Simulation summary

Crystal & Space group & Theory & Mean atomic volume [Å3/atom] \\
\hline
Al4AsPSb2 & C2 & SevenNet-0 (machine-learned potential) & 25.6 \\
WMo3Se4Te4 & Cm & r2SCAN+D3(BJ) & 22.8 \\